formula; space group; system; method; a_iso(¹¹B) [MHz]; ¹¹B anisotropic hyperfine constant b (A∥ = a + 2b) [MHz]; e²qQ/h for ¹¹B [MHz]; Voronoi spin population of the atom [electrons]
h-BN; P63/mmc; C on N's site next to Mg on B's site, at the measured lattice, charge +1, spin 1/2, about Cs symmetry, nucleus: B with 2 N at 1.42 to 1.45 Å and 1 C at 1.49 Å, 2.93 Å from the atom with the most spin, mean of 2 alike; DD-PBE0 on HSE06 geometries; 10.9; -1.81; 3.83; -0.004